First-principles data

At the r2SCAN level, MoNb3Se8 in Pm shows a relative width of the superconducting gap distribution on the Fermi surface (r2SCAN functional) of 110 %, a ξ0 (clean limit, r2SCAN) of 5 nm, a r2SCAN London penetration depth λL in the clean limit of 179 nm, a twice the first moment of the Eliashberg function α²F(ω) in r2SCAN of 325 meV² and an Allen-Dynes logarithmic average frequency ωln calculated with the r2SCAN functional of 8.5 meV.